First-principles data

1. alpha-Al2O3, defect pair of interstitial oxygen and interstitial oxygen (O_i–O_i), charge +2, C1 symmetry, local vibrational mode: the 2nd highest of 2, mainly a stretch of O-O: PBEsol at r2SCAN's lattice (remark: its lab check passed, but had no case like this) vibrational frequency in the harmonic approximation 1131 cm^-1
2. otherwise H-saturated 4H-SiC(11-20) surface, band of the bend of SiH bonded to three C (mixed with the Si-C stretch of C bonded to four Si; the highest in wavenumber of 3 such; one mode per cell) at the reacting site after the step SiH4(g) → SiH3* + H* (at two bonded surface atoms (bare Si and bare C)), A_cell = 1.1 nm²: r2SCAN+rVV10 (remark: the product may have lower forms) vibrational frequency in the harmonic approximation 911 cm^-1
3. amorphous InGaZnO4 with 6.9 OH/nm², band of the Ga-O stretch of OH bonded to Ga (mixed with the bend of OH bonded to two Zn; the lower in wavenumber of 2 such; 2 modes per cell) at the reacting site before the step O-H* + AlMe3 → O-AlMe2* + CH4, A_cell = 1.2 nm²: r2SCAN+rVV10 (remark: such values missed their lab check in r2SCAN+rVV10; one small patch, and a learned potential made the glass) intensity-weighted band centre (harmonic) 619 cm^-1, harmonic frequency with H replaced by D 513 cm^-1
4. hydroxylated α-cristobalite SiO2(101) (single silanols, 4.9 OH/nm²), band of the bend of OH bonded to Hf and Si (one mode per cell) at the reacting site after the step O-HfCl3* + glycol → O-HfCl2(OCH2CH2OH)* + HCl (earlier: HfCl4 binds at O-H and loses Cl as HCl), A_cell = 1.6 nm²: rev-vdW-DF2 (remark: such values missed their lab check in r2SCAN+rVV10; the product may have lower forms) vibrational frequency in the harmonic approximation 1033 cm^-1
5. Si(001)-(2×1) surface terminated with hydrogen except at the reaction site, band of the antisymmetric deformation of GeH3 bonded to Sn (mixed with the antisymmetric deformation of GeH3 bonded to Si; 2 modes per cell) at the reacting site after the step Ge2H6(g) → GeH3* + GeH3* (at the two atoms of one dimer (bare Si and bare Sn)), A_cell = 2.4 nm²: r2SCAN+rVV10 (remark: the product may have lower forms) intensity-weighted band centre (harmonic) 877 cm^-1, harmonic frequency with H replaced by D 624 cm^-1
6. uncovered (0001) face of ruthenium, band of the bend of CH bonded to two C (mixed with the bend of CH bonded to two C and Ru; one mode per cell) at the reacting site before the step C5H5* + H* → CpH (earlier: CpH dissociates at a bond to H), A_cell = 1.0 nm²: rev-vdW-DF2 (remark: such values missed their lab check in r2SCAN+rVV10) vibrational frequency in the harmonic approximation 862 cm^-1
7. hydroxylated m-HfO2(-111) (2.3 terminal OH and 2.3 μ-OH per nm²), band of the antisymmetric Hf-O stretch of O bonded to C and two Hf (mixed with the symmetric Hf-O stretch of OH bonded to two Hf; one mode per cell) at the reacting site after the step O-H* + Hf(OMe)4 → O-Hf(OMe)3* + MeOH, A_cell = 1.3 nm²: r2SCAN+rVV10 (remark: such values missed their lab check in r2SCAN+rVV10; the product may have lower forms; less sure, as it couples to atoms that were held) vibrational frequency in the harmonic approximation 483 cm^-1, harmonic frequency with H replaced by D 467 cm^-1
8. uncovered (110) face of molybdenum, band of the antisymmetric Mo-O stretch of O bonded to C and three Mo (one mode per cell) at the reacting site before the step OMe* → H2C=O* + H* (earlier: OMe is adsorbed alone), A_cell = 1.1 nm²: rev-vdW-DF2 (remark: such values missed their lab check in r2SCAN+rVV10) vibrational frequency in the harmonic approximation 319 cm^-1
9. uncovered (100) face of copper, gain peak (mostly the antisymmetric C-H stretch of CH3 bonded to Si; the higher in wavenumber of 2 such) in the infrared difference spectrum (after less before, reacting groups only, field normal to the surface, 20 cm-1 line width) of the step SiMe3(NMe2) → SiMe3* + NMe2*, A_cell = 1.0 nm²: r2SCAN+rVV10 (remark: such values missed their lab check in r2SCAN+rVV10; the product may have lower forms) vibrational frequency in the harmonic approximation 3066 cm^-1
10. wurtzite AlN (P63mc), B on Al's site next to O on N's site, charge 0, Cs symmetry, local vibrational mode: the only one, mostly of atoms other than the defect's B and O, in a phonon gap: PBEsol at r2SCAN's lattice (remark: its lab check passed, but had no case like this) vibrational frequency in the harmonic approximation 583 cm^-1
11. clean Ge(100)-p(2×2) with buckled dimers, band of the Hf-N stretch of N bonded to two C and Hf (mixed with the rock of CH3 bonded to N; symmetric N-C stretch of CH3 bonded to N; one mode per cell) at the reacting site after the step Hf(NMe2)4 → Hf(NMe2)3* + NMe2*, A_cell = 1.3 nm²: GGA-PBEsol (remark: another conformer than in r2SCAN+rVV10; the product may have lower forms) vibrational frequency in the harmonic approximation 529 cm^-1
12. Ga1 N1, defect pair of manganese substituting for gallium and phosphorus substituting for nitrogen (Mn_Ga–P_N), charge +1, Cs but nearly C3v symmetry, local vibrational mode: the 2nd highest of 3, in a phonon gap: r²SCAN (remark: its lab check passed, but had no case like this) vibrational frequency in the harmonic approximation 436 cm^-1
13. uncovered (111) face of rhodium, band of the symmetric Rh-N stretch of NH bonded to N and two Rh (mixed with the skeletal bend at NH bonded to N and two Rh; skeletal bend at Rh bonded to N and 9 Rh; one mode per cell) at the reacting site after the step N2H4 → NHNH2* + H* (N2H4 dissociates at a bond to H), A_cell = 1.0 nm²: GGA-PBEsol (remark: such values missed their lab check in r2SCAN+rVV10; the product may have lower forms) vibrational frequency in the harmonic approximation 505 cm^-1
14. cubic In2O3, defect pair of silicon substituting for indium and an indium-site vacancy (Si_In–V_In), charge -2, C1 symmetry, local vibrational mode: the highest of 4, mainly a stretch of O-Si: PBEsol at r2SCAN's lattice (remark: its lab check passed, but had no case like this) vibrational frequency in the harmonic approximation 887 cm^-1
15. alpha-quartz GeO2 (P3_121, No. 152), defect pair of silicon substituting for germanium and silicon substituting for germanium (Si_Ge–Si_Ge), charge 0, C1 symmetry, local vibrational mode: the 4th highest of 16: r²SCAN (remark: its lab check passed, but had no case like this; may lie within the host's longitudinal optical band) vibrational frequency in the harmonic approximation 1028 cm^-1, harmonic LVM frequency (²⁸Si → ³⁰Si at both defect Si atoms) 1021 cm^-1
16. (0001)-oriented β-Si3N4 with 6.0 NH2 and 6.0 NH surface species per nm², band of the antisymmetric N-H stretch of weakly hydrogen-bonded NH2 bonded to Si (6 modes per cell) at the reacting site before the step N-H* + HfBr4 → N-HfBr3* + HBr, A_cell = 1.5 nm²: r2SCAN+rVV10 (remark: such values missed their lab check in r2SCAN+rVV10) intensity-weighted band centre (harmonic) 3600 cm^-1, harmonic frequency with H replaced by D 2654 cm^-1